crystal, space group, system, method, computed energy gap [eV], observed
monoclinic CsGaSe2, #15, at p = 2 GPa, r2SCAN50, 6.0, -
orthorhombic LuTiNO2, #24, -, DFT-HSE06, 2.5, -
monoclinic AuPS2, #6, -, vdW-DF2, 0.5, -
tetragonal ThSiO4, #141, -, DFT-PBEsol, 5.0, -
trigonal CdZn7S5Se3, #156, lattice parameters set to MgZn7S5Se3 values, DFT-HSE06, 1.9, -
monoclinic Al2GaB2P5, #8, uniaxial strain ε = +4.5% along [010], DFT-r2SCAN, 1.0, -
tetragonal CdSiP2, #122, -, DFT-HSE06, 2.0, band gap = 2.2 eV
orthorhombic Ca2Pd2Cd, #71, -, r2SCAN+D3(BJ)-ATM, 0.0, -
YPt2Zn3, Imm2, on the lattice of YPt2Au3, r2SCAN+SOC, 0.0, -
monoclinic Sn7Se2Te5, #12, [100]–[010] shear strain: +3%, DFT-PBEsol, 0.0, -
orthorhombic TaPt, #63, -, TM, 0.0, "TaPt (phase not stated): band gap = 0 eV (a metal, no gap)"
SO3, P21/c, +2% biaxial strain in the (010) plane, HSE06+D3(BJ), 7.8, -
SrBi2O4, C2/m, -, HISS, 3.1, -
trigonal V5Mo, #164, +1.2% (0001) biaxial strain, DFT (LDA), 0.0, -
Ag2ScF5, Immm, -, HSE12s, 3.9, -
BeZn3Te4, P-43m, -3% biaxial strain in the (001) plane, DFT-PBEsol, 1.6, -
Ba2ScO3Cl, P4/nmm, -, DFT-HSE06, 4.9, -
orthorhombic Al3BAs2P2, #42, -, GW (G₀W₀@r2SCAN), 1.8, -
monoclinic PdTeO3, #11, +1% (001) biaxial strain, LDA (VWN), 0.5, -
monoclinic Cu3NCl2I, #6, -, PBEsol+DMFT, 0.0, -
tetragonal AuZn, #129, lattice parameters set to AuAl values, DFT-r2SCAN, 0.0, "unstrained AuZn (CsCl type, Pm-3m): band gap = 0 eV (a metal, no gap)"
tetragonal LiAgSO4, #82, -, r2SCAN+D3(BJ), 3.2, -
trigonal Hg3Se2Te, #156, -, optPBE-vdW, 0.0, -
cubic CuBC4N4, #215, -, DFT-HSE06, 4.8, -